{"formula": "LaNiGe2", "sg": "Cmcm", "case": "(131) surface", "xc": "RPBE", "H adsorption energy (RPBE) [eV]": -0.04, "DFT-RPBE CO adsorption energy [eV]": -1.38, "E_ads(H) − E_ads(CO) (RPBE) [eV]": 1.34}
{"formula": "AlTiZr", "sg": "P63/mmc", "case": "(21-30) surface", "xc": "r2SCAN+rVV10", "workfunction [eV]": 4.07}
{"formula": "lithium scandate", "sg": "I41/amd", "xc": "HSE06", "calculated electronic band gap [eV]": 5.75}
{"formula": "ordered In0.75Ga1.25O3", "sg": "Cm", "xc": "r2SCAN", "volume per atom [Å^3/atom]": 11.9}